## Mo(110), with half a layer of O in threefold hollows (2×1), Si atom (bonded to 4 O) of intact adsorbed Si(OEt)4, coverage 0.89 per nm²
r2SCAN ΔSCF on r2SCAN+rVV10 geometries results
remark: not checked against measurements; at best metastable, as a reacted form is lower
core-level Si 2p3/2 binding-energy shift (relative to Si bonded to 4 O in gaseous Si(OEt)4, after adding the adsorbate-free surface's work function): 0.61 eV
initial-state part of the Si 2p3/2 shift (relative to Si bonded to 4 O in gaseous Si(OEt)4, after adding the adsorbate-free surface's work function): 2.18 eV
final-state (screening) part of the Si 2p3/2 shift (relative to Si bonded to 4 O in gaseous Si(OEt)4, after adding the adsorbate-free surface's work function): -1.57 eV

## Ti_Ru in the outermost atomic layer of Ru(10-11)
RPBE on rescaled rev-vdW-DF2 geometries results
remark: the same calculation in rev-vdW-DF2 missed its lab check on pure metals
substitution energy (Ti taken from solid Ti, Ru returned to solid Ru): -1.33 eV
segregation energy (from the like site 4.4 Å deep, negative if this site is favored): -0.29 eV

## amorphous In-Ga-Zn-O (In:Ga:Zn = 1:2:1), O atom (bonded to 2 Ga and 1 Zn; 2.70 Å from the defect) at an O vacancy holding one H (charge +1; as H on metal; the missing O was bonded to 1 In and 2 Zn; nearest metals Zn at 1.9 Å, In at 1.9 Å, Zn at 1.9 Å, Ga at 3.5 Å and Ga at 3.7 Å)
LAK on r2SCAN geometries results
remark: such values missed their lab check; a learned potential made the glass; includes a lasting rearrangement of the glass
quadrupole coupling C_Q of ¹⁷O: 5.20 MHz

## hcp Ru(0001) / L12 Zr3Al(111) junction, listed bottom to top, common cell with 16:3 surface unit cells, peak strain 0.4%, successive crystals' close-packed directions rotated 30°
LAK + Landauer transport results
remark: the same calculation in r2SCAN missed its lab check on sharp joins of pure metals; an idealized interface
specific resistance: 1.71 fΩ m²
mean electron reflection probability (incident from the lower Ru): 80.3 %
mean electron reflection probability (incident from the upper Zr3Al): 33.9 %
Landauer conductance per area: 0.3337 ×10¹⁵ S/m²